Calculated properties

Compound & Symmetry & Functional & Remark & Energy of mixing from Na2TiTeO6 and Li2TiTeO6 in the R3 structure [meV/atom] \\
\hline
NaLiTiTeO6 & R3, No. 146 & DFT-LDA & doubtful: it includes the strain energy of another functional's geometry & 10.22 \\